Computed values

HSE06-D3//r2SCAN+rVV10 predicts that the WCl₅/wurtzite ZnO(10-10) adsorption system, fluorinated surface with 11.9 fluorine atoms/nm² (coverage 0.75 per nm², reacted: split into WOCl4 (with O from the surface, on Zn) and Cl (on Zn), 1 W-Cl bond opened) (remark: not checked against measurements; the surface is metastable, as it has a lower form; other products may be lower) has a reactive adsorption energy from the gas (negative if exothermic) of -2.30 eV.

rev-vdW-DF2//r2SCAN+rVV10 gives B₂H₆(ads) on bare monoclinic-phase HfO₂(001) (coverage 0.95 per nm², reacted: split into BH2 (on Hf and O) and BH4 (on Hf), 2 B-H bonds opened) (remark: not checked against measurements; the surface is metastable, as it has a lower form; other products may be lower) a reactive adsorption energy from the gas (negative if exothermic) of -2.12 eV.

r2SCAN+rVV10 predicts that SiMe3(NMe2) adsorbed on GaAs(110), with one OH on each top Ga and one H on each top As (coverage 0.74 per nm², reacted: SiC5H16N (with H from the surface, unbound)) (remark: not checked against measurements; the surface is metastable, as it has a lower form; other products may be lower) has a reactive adsorption energy from the gas (negative if exothermic) of -1.50 eV.

HSE06-D3//r2SCAN+rVV10 gives SiMe3Cl adsorbed on hydroxylated α-Al2O3(0001), with 5.1 terminal OH and 5.1 bridging OH per nm² (coverage 0.73 per nm², reacted: split into SiC3H9 (on O) and Cl (on Al), 1 Si-Cl bond opened) (remark: not checked against measurements; other products may be lower) a reactive adsorption energy from the gas (negative if exothermic) of -1.58 eV.

r2SCAN+rVV10 predicts that EtSH adsorbed on α-cristobalite SiO2(101) with 4.9 OCH3 per nm² (coverage 0.61 per nm², reacted: split into C3H8S (with CH3 from the surface, unbound) and H (on O), 1 S-H bond opened) (remark: not checked against measurements; other products may be lower) has a reactive adsorption energy from the gas (negative if exothermic) of -1.12 eV.

HSE06-D3//r2SCAN+rVV10 gives BCl₃/fluorinated rutile-GeO₂(110) (F_t 5.6 nm⁻², F_br 5.6 nm⁻²) (coverage 0.93 per nm², reacted: split into BFCl2 (with F from the surface, unbound) and Cl (on Ge), 1 B-Cl bond opened) (remark: not checked against measurements; depends on the slab's thickness; other products may be lower) a reactive adsorption energy from the gas (negative if exothermic) of -0.85 eV.

r2SCAN+rVV10 gives ruthenocene on clean Ru(10-10) (coverage 1.09 per nm², reacted: split into RuC10H9 (on Ru) and H (on Ru), 4 Ru-C and 1 C-H bonds opened) (remark: this method missed its lab check; other products may be lower) a reactive adsorption energy from the gas (negative if exothermic) of -4.40 eV.

vdW-DF2 predicts that ethanethiol on the bare TiC(100) surface (coverage 0.82 per nm², reacted: split into C2H5S (on C and Ti) and H (on C), 1 S-H bond opened) (remark: the same calculation in r2SCAN+rVV10 missed its lab check; other products may be lower) has a reactive adsorption energy from the gas (negative if exothermic) of -0.89 eV.

RPBE-D3//r2SCAN+rVV10 predicts that BCl3 adsorbed on Si(111), with one F on each top Si atom (coverage 0.87 per nm², reacted: split into BFCl2 (with F from the surface, unbound) and Cl (on Si), 1 B-Cl bond opened) (remark: not checked against measurements; an idealized termination; other products may be lower) has a reactive adsorption energy from the gas (negative if exothermic) of -0.67 eV.

HSE06-D3//r2SCAN+rVV10 predicts that HBr on amorphous Si₃N₄ with fluorine at 4.3 per nm² and NH at 4.3 per nm² (coverage 0.86 per nm², reacted: split into Br (unbound) and H (on N), 1 Br-H bond opened) (remark: not checked against measurements; one small patch, and a learned potential made the glass; the surface is metastable, as it has a lower form; other products may be lower) has a reactive adsorption energy from the gas (negative if exothermic) of -0.68 eV.

r2SCAN+rVV10 gives SiH3(NMe2) adsorbed on bare diamond(100), with symmetric dimers (2×1) (coverage 0.99 per nm², reacted: split into SiH2 (on C), H (on C) and C2H6N (on C), 1 Si-H and 1 Si-N bonds opened) (remark: this method missed its lab check; other products may be lower) a reactive adsorption energy from the gas (negative if exothermic) of -5.01 eV.

r2SCAN+rVV10 gives adsorbed (CH3)3In on a bare GaP(110) surface (coverage 0.80 per nm², reacted: split into InC2H6 (on P) and CH3 (on Ga), 1 In-C bond opened) (remark: this method missed its lab check; other products may be lower) a reactive adsorption energy from the gas (negative if exothermic) of -1.97 eV.

rev-vdW-DF2 predicts that the PH₃ adsorption complex on clean Nb(110) (coverage 0.81 per nm², reacted: split into P (on Nb) and 3 × H (on Nb), 3 P-H bonds opened) (remark: the same calculation in r2SCAN+rVV10 missed its lab check; other products may be lower) has a reactive adsorption energy from the gas (negative if exothermic) of -4.32 eV.

r2SCAN+rVV10 gives SiH2I2 adsorbed on bare AlN(10-10) (coverage 1.08 per nm², reacted: split into SiH2I (on Al and N) and I (on Al), 1 I-Si bond opened) (remark: not checked against measurements; other products may be lower) a reactive adsorption energy from the gas (negative if exothermic) of -3.90 eV.

HSE06-D3//r2SCAN+rVV10 predicts that RuO₄ adsorbed on the clean p(2×2) Si₀.₅Ge₀.₅(100) surface with buckled dimers (coverage 0.82 per nm², reacted: split into RuO (on Ge and Si), 2 × O (on Ge and Si) and O (on Si), 3 Ru-O bonds opened) (remark: the same calculation in r2SCAN+rVV10 missed its lab check; one random arrangement of the alloy; other products may be lower) has a reactive adsorption energy from the gas (negative if exothermic) of -8.11 eV.

rev-vdW-DF2 predicts that Si₂Cl₆ at bare θ-TaN(0001) with Ta termination (coverage 1.12 per nm², reacted: split into Si2 (on Ta) and 6 × Cl (on Ta), 6 Si-Cl bonds opened) (remark: the same calculation in r2SCAN+rVV10 missed its lab check; the surface is metastable, as it has a lower form; other products may be lower) has a reactive adsorption energy from the gas (negative if exothermic) of -10.32 eV.